[DD-PBE0 on HSE06 geometries] monoclinic hafnium oxide [P21/c], vanadium atom occupying a Hf lattice site, charge 0, spin 1/2, about C1 symmetry, nucleus: V with 7 O at 1.84 to 2.34 Å, part of the defect and with the most spin (remark: transition-metal guests' couplings missed their lab check; the orbital term is left out, and may be large): isotropic ⁵¹V hyperfine coupling a = -131 MHz, axial ⁵¹V hyperfine coupling b (A∥ = a + 2b) = 98.6 MHz
[PBEsol on HSE06 geometries] 4H-silicon carbide [P63mc], vanadium atom occupying a Si lattice site next to a Si vacancy, 4H polytype, charge -2, spin 1/2, on the hexagonal site of Si and the quasi-cubic site of Si, about C1 symmetry, nucleus: V with 4 C at 1.77 to 2.08 Å, part of the defect, 4.38 Å from the atom with the most spin (remark: transition-metal guests' couplings missed their lab check; the ground state is unsure; the orbital term is left out, and may be large): isotropic ⁵¹V hyperfine coupling a = 0.39 MHz, axial ⁵¹V hyperfine coupling b (A∥ = a + 2b) = 1.37 MHz